BC8 elemental silicon
functional: TPSS
remark: doubtful: it includes the strain energy of another functional's geometry
energy relative to the lonsdaleite structure: 127.8 meV/atom